crystal & symmetry & functional & remark & energy of mixing from Cs2TiBrI5 and Cs2TiBrCl5 in the I4mm structure [meV/atom] \\
\hline
monoclinic BrCl3Cs2I2Ti & Cm & PBE & doubtful: it includes the strain energy of another functional's geometry & 5.845 \\